DFT results

formula & space group & case & method & maximum PM-phase persistent d-shell moment [μB] & largest equal-time local magnetic moment of any d shell [μB] & mass enhancement m*/m \\
\hline
Al1 Co3 & Fm$\bar{3}$m & (110) surface, 4.0 Å slab & PBEsol+DMFT & 1.257 & 1.733 & 3.281 \\